First-principles data

| compound | theory | remark | distance to the nearest P atom (at the easiest hop's saddle) [Å] | height above the clean surface's outermost atom (at the easiest hop's saddle) [Å] | Bader charge (at the easiest hop's saddle) [e] | magnitude of its Hirshfeld spin moment (at the easiest hop's saddle) [μB] |
|---|---|---|---|---|---|---|
| lone C ad-atom directly on InP(110), with no layer in between | r2SCAN+rVV10 | a lower site may have been missed | 1.69 | -0.29 | -1.17 | 0.00 |